Calculated properties

When GeO (Cmc21) (at p = 1 GPa) is calculated with GLLB-SC, the hole eff. mass (directional harmonic avg.) is 1.278 m_0.